Computed values

We ran r2SCAN meta-GGA on a neutral B interstitial in Ta2NbN3 in P63/mmc (48-atom cell, from the pure elements) and found that its defect formation enthalpy ΔH_f is 3.27 eV.
We ran PET-OMat-S (machine-learned potential) on a neutral sulfur monovacancy (next to 1 Cd and 3 Mg) in triclinic Cd4Mg3S4Se3 in No. 1 (28-atom supercell, referenced to the pure elements) and found that its defect formation enthalpy ΔH_f is 3.54 eV.
When neutral interstitial silicon in tetragonal CoHfSi in No. 129 (24-atom supercell, referenced to the pure elements) is calculated with PET-OMat-S (machine-learned potential), the defect formation enthalpy ΔH_f is 3.14 eV.
When a neutral sulfur monovacancy (site 4 of 6) in a sheet of S3SeSnTi (36-atom supercell, referenced to the pure elements) is calculated with PET-OMat-S (machine-learned potential), the defect formation enthalpy ΔH_f is 1.14 eV.